underdense amorphous InGaZnO4 of density 4.75 g/cm³, Ga atom (neighbours O at 1.77, 1.82, 1.85 and 1.88 Å; nearest metal In at 3.03 Å), defect-free quenched configuration #7 by LAK ΔSCF on r2SCAN geometries (remark: not checked against measurements; a learned potential made the glass) → core-level Ga 2p binding-energy shift (relative to its element's mean in the defect-free film) -0.67 eV
amorphous indium-gallium oxide (1:5 In:Ga), Ga atom (with a share of the trapped electrons; neighbours O at 1.98, 2.04, 2.04 and 2.05 Å; nearest metal Ga at 2.56 Å; 1.64 Å from the defect) at an O vacancy (charge 0; the missing O was bonded to 3 Ga; nearest metals Ga at 1.5 Å, Ga at 1.6 Å, Ga at 2.3 Å, In at 3.1 Å and Ga at 3.4 Å) by r2SCAN ΔSCF (remark: not checked against measurements; a learned potential made the glass) → core-level Ga 2p binding-energy shift (relative to its element's mean in the defect-free film) -0.04 eV